Computed values

At the DFT (r2SCAN) level, a FeB-type MnB(102) slab shows a work function of 4.60 eV.